DFT results

Compound, Space group, Case, Functional, Surface energy [J/m²]
PbVO3(OH), P-1, (001) surface, r²SCAN+rVV10, 0.34